Relaxed structures from a DFT study of gaseous Nb(O)H(OiPr)2; name: hydridodiisopropoxooxoniobium

They can include metastable forms and fragments. An ion may have rearranged or come apart. Learned potentials proposed many of the starting structures.

The neutral form of Nb(O)H(OiPr)2 (6 C, 15 H, 1 Nb and 3 O atoms, singlet), relaxed in ωB97X-D3(BJ):
25
pbc="F F F"
Nb -0.95 -0.717 0.821
O -0.219 -1.829 -0.234
H -2.113 -1.665 1.794
C 2.399 0.638 0.892
C 1.756 0.023 2.128
C 2.239 -1.394 2.404
O 0.335 0.028 1.967
H 3.491 0.714 1.018
H 2 1.647 0.709
H 2.198 0.01 0.008
H 1.962 0.662 3.005
H 1.737 -1.807 3.292
H 2.024 -2.045 1.541
H 3.326 -1.403 2.584
C -2.745 -0.227 -2.278
C -2.085 0.927 -1.536
C -0.746 1.331 -2.14
O -1.892 0.572 -0.163
H -2.083 -1.108 -2.279
H -3.697 -0.5 -1.799
H -2.951 0.054 -3.323
H -2.762 1.799 -1.529
H -0.287 2.144 -1.556
H -0.876 1.677 -3.177
H -0.059 0.468 -2.149

The cation of Nb(O)H(OiPr)2 (6 C, 15 H, 1 Nb and 3 O atoms, charge +1, doublet), relaxed in ωB97X-D3(BJ):
25
pbc="F F F"
Nb -0.811 -0.91 1.381
O -1.613 -2.451 1.989
H -1.984 -3.307 2.228
C 2.574 0.81 0.463
C 2.407 -0.495 1.219
C 2.975 -1.71 0.508
O 0.984 -0.721 1.433
H 3.645 1.031 0.337
H 2.117 1.648 1.012
H 2.119 0.741 -0.538
H 2.826 -0.413 2.234
H 2.795 -2.628 1.087
H 2.531 -1.819 -0.494
H 4.062 -1.589 0.389
C -3.245 0.31 -1.514
C -2.322 1.14 -0.642
C -1.206 1.841 -1.394
O -1.719 0.261 0.351
H -2.674 -0.441 -2.082
H -4.012 -0.197 -0.91
H -3.757 0.966 -2.234
H -2.902 1.864 -0.047
H -0.55 2.394 -0.706
H -1.636 2.561 -2.107
H -0.605 1.114 -1.963

The anion of Nb(O)H(OiPr)2 (6 C, 15 H, 1 Nb and 3 O atoms, charge -1, doublet), relaxed in ωB97X-D3(BJ):
25
pbc="F F F"
Nb -0.587 -0.562 0.177
O -0.696 -2.291 0.098
H -1.781 -0.064 1.465
C 2.372 1.615 2.486
C 1.078 0.797 2.43
C 1.006 -0.219 3.572
O 0.995 0.148 1.193
H 2.465 2.167 3.438
H 2.397 2.338 1.655
H 3.242 0.945 2.38
H 0.225 1.499 2.554
H 0.061 -0.781 3.501
H 1.841 -0.936 3.487
H 1.056 0.271 4.561
C -2.526 -0.463 -2.879
C -1.111 0.117 -2.804
C -0.075 -0.881 -3.333
O -0.806 0.506 -1.495
H -2.586 -1.376 -2.262
H -3.252 0.264 -2.483
H -2.806 -0.718 -3.917
H -1.075 1.022 -3.451
H 0.935 -0.445 -3.27
H -0.276 -1.157 -4.383
H -0.094 -1.797 -2.718

The neutral form of NbH(OiPr)2 (6 C, 15 H, 1 Nb and 2 O atoms, triplet), relaxed in ωB97X-D3(BJ):
24
pbc="F F F"
Nb 0.625 -1.058 -1.102
H 1.175 -2.197 -2.353
C 0.046 -1.868 2.701
C -0.652 -2.528 1.517
C -2.151 -2.256 1.491
O -0.069 -2.076 0.312
H -0.355 -2.249 3.653
H -0.107 -0.776 2.674
H 1.127 -2.07 2.673
H -0.485 -3.619 1.564
H -2.342 -1.171 1.442
H -2.636 -2.653 2.397
H -2.613 -2.731 0.612
C -0.229 2.632 -2.41
C 1.091 2.073 -1.89
C 1.522 2.709 -0.573
O 0.978 0.674 -1.727
H -0.514 2.133 -3.348
H -1.03 2.468 -1.671
H -0.146 3.713 -2.6
H 1.877 2.244 -2.647
H 1.671 3.794 -0.692
H 0.751 2.548 0.198
H 2.466 2.265 -0.221

The cation of NbH(OiPr)2 (6 C, 15 H, 1 Nb and 2 O atoms, charge +1, doublet), relaxed in ωB97X-D3(BJ):
24
pbc="F F F"
Nb 2.029 -0.707 0.302
H 2.234 -2.199 -0.589
C -1.413 -1.824 1.447
C -0.386 -1.196 2.369
C -0.776 0.162 2.919
O 0.863 -1.047 1.62
H -1.055 -2.785 1.048
H -1.649 -1.148 0.609
H -2.342 -2.011 2.007
H -0.124 -1.886 3.186
H -1.675 0.058 3.544
H 0.025 0.585 3.544
H -1.008 0.863 2.102
C 1.254 1.066 -3.228
C 0.846 1.41 -1.809
C -0.628 1.209 -1.511
O 1.613 0.557 -0.9
H 0.737 1.74 -3.928
H 2.337 1.193 -3.371
H 0.975 0.03 -3.475
H 1.159 2.433 -1.55
H -1.226 1.878 -2.148
H -0.859 1.447 -0.462
H -0.931 0.172 -1.728

The anion of NbH(OiPr)2 (6 C, 15 H, 1 Nb and 2 O atoms, charge -1, doublet), relaxed in ωB97X-D3(BJ):
24
pbc="F F F"
Nb 0.185 -1.285 -1.001
H -0.218 -2.531 -2.244
C -0.143 -0.834 2.773
C -0.667 -2.068 2.037
C -2.182 -2.222 2.192
O -0.33 -2.01 0.689
H -0.359 -0.886 3.855
H -0.615 0.073 2.359
H 0.946 -0.747 2.63
H -0.181 -2.964 2.48
H -2.689 -1.345 1.758
H -2.469 -2.317 3.254
H -2.527 -3.115 1.648
C 0.287 2.229 -3.081
C 1.315 1.518 -2.199
C 1.557 2.27 -0.889
O 0.902 0.215 -1.942
H 0.133 1.661 -4.011
H -0.68 2.282 -2.553
H 0.616 3.252 -3.337
H 2.277 1.476 -2.753
H 1.933 3.292 -1.073
H 0.615 2.333 -0.318
H 2.292 1.725 -0.275

The neutral form of Nb(O)H(OiPr) (3 C, 8 H, 1 Nb and 2 O atoms, doublet), relaxed in ωB97X-D3(BJ):
14
pbc="F F F"
Nb 0.658 1.304 2.06
O -0.745 0.657 2.745
H 0.578 3.105 2.109
C -0.71 0.463 -1.242
C 0.503 -0.237 -0.644
C 0.169 -1.605 -0.063
O 1.067 0.593 0.374
H -1.495 0.581 -0.477
H -0.435 1.459 -1.621
H -1.124 -0.126 -2.076
H 1.285 -0.344 -1.416
H -0.594 -1.507 0.726
H 1.067 -2.072 0.37
H -0.224 -2.272 -0.846

The cation of Nb(O)H(OiPr) (3 C, 8 H, 1 Nb and 2 O atoms, charge +1, triplet), relaxed in ωB97X-D3(BJ):
14
pbc="F F F"
Nb 0.812 1.759 1.805
O -0.385 1.81 3.197
H -1.116 1.679 3.811
C -0.751 0.293 -1.462
C 0.534 -0.154 -0.791
C 0.492 -1.557 -0.217
O 0.826 0.776 0.299
H -1.603 0.213 -0.767
H -0.673 1.329 -1.823
H -0.956 -0.354 -2.327
H 1.389 -0.04 -1.476
H -0.342 -1.663 0.495
H 1.436 -1.81 0.288
H 0.337 -2.28 -1.032

The anion of Nb(O)H(OiPr) (3 C, 8 H, 1 Nb and 2 O atoms, charge -1, triplet), relaxed in ωB97X-D3(BJ):
14
pbc="F F F"
Nb 0.368 1.435 2.012
O -0.984 0.895 2.959
H 1.376 2.785 2.814
C -0.801 0.331 -1.408
C 0.471 -0.171 -0.715
C 0.233 -1.529 -0.047
O 0.93 0.766 0.207
H -1.605 0.458 -0.662
H -0.614 1.311 -1.875
H -1.148 -0.373 -2.185
H 1.25 -0.309 -1.499
H -0.54 -1.43 0.735
H 1.159 -1.878 0.438
H -0.095 -2.292 -0.776
